Calculations on a Cl atom (bonded to B) of intact adsorbed BCl3 on bare (110) face of RuAl (at a coverage of 1.00/nm²) with r2SCAN+rVV10 (remark: at best metastable, as a reacted form is lower) yield an internuclear distance of the chlorine-boron bond of 1.73 angstrom and a perpendicular height above the outermost heavy atom of the adsorbate-free substrate of 5.2 angstrom.
With transition-state theory on r2SCAN+rVV10, we obtain for MoO2Br2 adsorbed on a full inhibitor layer of bis(dimethylamino)dimethylsilane (bound by SiMe2(NMe2)2 → SiC6H17N2* + ½ H2; 2.0 per nm²) on bare Mo(110) slab (10 Pa gas pressure, 1.54 nm² cell) (remark: not checked against measurements; it binds more strongly between the inhibitors; the adsorbed precursor is ionized, so this holds only at about one per cell; with estimated vibrations) a log10 of the equilibrium fractional coverage by the intact molecule at 400 °C, ignoring reactions of -2.3.
Calculations on Co substituting for Ga (Co_Ga) in β-gallium sesquioxide (C2/m, No. 12) (charge -1, spin 3/2, on the Ga site with 6 O at a mean 2.00 Å, about Cs symmetry, nucleus: Ga with 4 O at 1.81 to 1.87 Å, 3.34 Å from the atom with the most spin, mean of 2 alike) with HSE06 (remark: the isotropic part lacks core polarization) yield an A_iso(⁶⁹Ga) of 2.62 MHz and a dipolar hyperfine coupling T(⁶⁹Ga) (A∥ = A_iso + 2T) of 0.38 MHz.
With ωB97X-D3(BJ), we obtain for gaseous Al(CH3CH(CH3)O)(CH3)(OH) a μ_tot of 1.19 D.